Crystal  Space group  experiment  Theory  Bulk modulus [GPa]
Nb2O3(SO4)2  R32  -  r2SCAN+rVV10  43
Zn3TeO6  R-3  -  r²SCAN  138
Ni3Si  P6_3/mmc  -  r²SCAN  240
MgV6Cu7  C2/m  -  r²SCAN  134
Ti2Mo3N6  P6_3/mcm  -  r²SCAN  284
Cu6Al19Se32  P-4  -  r²SCAN  48
ordered MgSnAs1.5P0.5  C2  -  r2SCAN+rVV10  57
Cs2MgZn2Te4  Ibam  -  r²SCAN  19
LiCu3ZnSi2S7  Cc  -  r²SCAN  73
Sc2Hf4TaN8  I4/mmm  -  r²SCAN  238
Sr3AlN3  P2_1/c  -  r2SCAN+rVV10  75
In4SnSe2S6  Cm  -  r2SCAN+rVV10  58
Ca9In10Ge12O48  F222  -  r²SCAN  128
NaZr6C3O6  P-31m  -  r²SCAN  77
Li7ZnP  P3m1  -  r²SCAN  31
CuCoO2 delafossite  -  -  r2SCAN+U  205
2Ha-TaSe2  -  TaSe2 (phase not stated): bulk modulus 44 GPa  r²SCAN  34
Y2CF2  P-3m1  -  r²SCAN  124
CaLaAsTe  P4_2/mmc  -  r2SCAN+rVV10  53
CaVO(PO4)  C2/c  -  r2SCAN+U  122
Ti2ON  P6_3/mmc  -  r²SCAN  255
CuAlSi2P4  I-4  -  r²SCAN  103
Ga4As2O9  Pbam  -  r²SCAN  107
Ta5C4N  P6_3/mmc  -  r²SCAN  337